Computed values

- N₄NbTiZr₂(010) surface (C2/m), thickness t = 6.3 Å: GGA-PBE mean nearest-neighbor separation 2.068 Å, separation of the film's two opposite outermost atomic planes 4.658 Å, separation of the closest pair of atoms 1.958 Å
- Hg2AsI (R3m), (11-20) surface, 9.0 Å film: GGA-PBEsol mean nearest-neighbor separation 2.593 Å, separation of the film's two opposite outermost atomic planes 7.329 Å, separation of the closest pair of atoms 2.487 Å
- SnPt3S8 (P-3m1), sheet, 2 layers: PBE+D3(BJ) mean nearest-neighbor separation 2.412 Å, z_max − z_min of the atomic positions 7.672 Å, mean interlayer distance 5.045 Å
- LiSbSe2 (Cm), (010) surface, 5.6 Å film: DFT-LDA mean nearest-neighbor separation 2.576 Å, separation of the film's two opposite outermost atomic planes 2.993 Å, separation of the closest pair of atoms 2.550 Å